DFT results

When the (110) surface of USeTe (Pnma) (3.7 Å film) is calculated with DFT (r2SCAN), the surface energy per unit area is 0.4 J/m².
When the (010) surface of MnFe5Co2 (Cmm2) (3.9 Å film) is calculated with hybrid DFT (HSE06) (remark: doubtful: it includes the strain energy of another functional's geometry), the surface energy per unit area is 2.4 J/m².
When the (10-10) surface of Ca3IrAl3Si2 (P-62m) (11.8 Å film) is calculated with rVV10, the surface energy per unit area is 1.1 J/m².
When the (110) facet of In₃Te (Pnma) (8.8 Å film) is calculated with DFT (LDA) (remark: doubtful: it includes the strain energy of another functional's geometry), the surface energy per unit area is 0.4 J/m².
We ran PET-MAD-S 1.6+D3(BJ) (machine-learned potential) on the (101) surface of Rb2TeBr4I2 (I4/m) (19.1 Å film) and found that its surface energy per unit area is 0.1 J/m².
We ran vdW-DF3-opt2 on the (100) facet of BaAg₄Sb₂ (P4₂/mnm) (8.5 Å film) (remark: doubtful: it includes the strain energy of another functional's geometry) and found that its surface energy per unit area is 0.7 J/m².
We ran PBEsol+U+SOC on the (001) facet of EuNiSi₂ (Cmcm) (4.0 Å film) (remark: not the ground state; doubtful: it includes the strain energy of another functional's geometry) and found that its surface energy per unit area is 1.3 J/m².
We ran DFT (LDA) on the (010) surface of BaMgO2 (Pnma) (8.7 Å film) (remark: doubtful: it includes the strain energy of another functional's geometry) and found that its surface energy per unit area is 1.5 J/m².
When the (100) facet of BaAu₂SnSb (I4̄m2) (7.1 Å film) is calculated with hybrid DFT (HSE06) (remark: doubtful: it includes the strain energy of another functional's geometry), the surface energy per unit area is 0.6 J/m².
When the (001) facet of rock-salt strontium polonide (10.1 Å film) is calculated with DFT (r2SCAN), the surface energy per unit area is 0.3 J/m².
We ran hybrid DFT (HSE06) on the (001) facet of Hf₂PtGa₂ (C2/m) (8.6 Å film) (remark: doubtful: it includes the strain energy of another functional's geometry) and found that its surface energy per unit area is 1.9 J/m².
When the (100) facet of SrAg₃Ga (I4mm) (7.0 Å film) is calculated with MACE-MPA-0 (machine-learned potential), the surface energy per unit area is 0.6 J/m².
We ran DFT (r2SCAN) on the (101) surface of NaAlH4 (I41/a) (4.5 Å film) and found that its surface energy per unit area is 0.2 J/m².
When the (101̄0) facet of La₃Pt₂NiIn₃ (P6̄2m) (19.7 Å film) is calculated with DFT (r2SCAN), the surface energy per unit area is 1.2 J/m².
When the (100) facet of PdGa₃ (Cmcm) (8.5 Å film) is calculated with PET-MAD-S 1.6 (machine-learned potential), the surface energy per unit area is 0.9 J/m².
When the (112̄0) facet of ScMoO₂ (R3̄m) (4.5 Å film) is calculated with MACE-MPA-0 (machine-learned potential), the surface energy per unit area is 0.9 J/m².